Calculated properties

DFT-HSE06 gives a (11-20)-oriented slab of LaAl2Ge2 (thickness ≈ 8 Å, Y substituted for the outermost La) a theoretical VBM–CBM gap of 0.00 eV.

DFT-r2SCAN predicts that the (100) surface of Al2S3 (C2/m) (14.9 Å film) has a theoretical VBM–CBM gap of 2.17 eV. Experimentally, bulk Al2S3 (P61) has a band gap of 4.1 eV.